r2SCAN gives SrNi2Ga2 (Fddd) a quadrupole coupling size (Ni) of 5.82 MHz, a highest NQR line (Ni) of 2.98 MHz, a field gradient Vzz (Ga) of 10.7 ×10²¹ V/m², a field gradient's asymmetry (Ga) of 0.44, a quadrupole coupling size (Ga) of 44.1 MHz and a highest NQR line (Ga) of 22.7 MHz.